A surface Ta atom (bonded to H and 5 N; 0.6 Å below the adsorbate-free surface's top heavy atom; one of 4 alike) beside reacted SiH4 (split into SiH2 (on N and Ta) and 2 × H (on Ta)) on distorted form of the adsorbate-free c-TaN(100) surface (areal coverage of 0.65 per square nanometer) was studied in PBEsol ΔSCF on r²SCAN+rVV10 geometries (remark: its lab check passed, but had no case like this; the thin slab distorts; the surface is metastable, as it has a lower form; the slab is probably too thin, so it may be 0.4 eV off; its calibration, in a metal, may not carry over; other products may be lower), where its binding energy E_b of the tantalum 4f7/2 level with respect to the Fermi energy after calibration to one experimental line equals 23.50 eV.